Computed values

Formula & Symmetry & Case & Functional & Remark & Result \\
\hline
NiNbNO & P4/nmm & - & LDA & - & average DOS within approximately ±0.2 eV of the Fermi level 0.488 states/eV per atom \\
MoTi3Si4 & Pmmm & (001)-plane biaxial strain: +3% & r²SCAN & - & average DOS within approximately ±0.2 eV of the Fermi level 0.543 states/eV per atom; strain energy per atom 13.41 meV atom⁻¹; average in-plane stress (tensile positive) 5.276 GPa \\
PtPu & R-3m & - & GGA-PBEsol & not the ground state & average DOS within approximately ±0.2 eV of the Fermi level 2.284 states/eV per atom; mean magnitude of the group velocity on the Fermi surface 2.545 10⁵ m/s; degree of spin polarisation around E_F 46.30 %; G_VRH 48.52 GPa; E_VRH 128.5 GPa; maximum site-projected spin moment 3.926 μ_B \\
Cu2PtMn & P4/mmm & P = 7.5 GPa & PBEsol+SOC & - & average DOS within approximately ±0.2 eV of the Fermi level 0.383 states/eV per atom; maximum site-projected spin moment 3.731 μ_B; maximum absolute site-resolved orbital moment m_orb 0.041 μ_B \\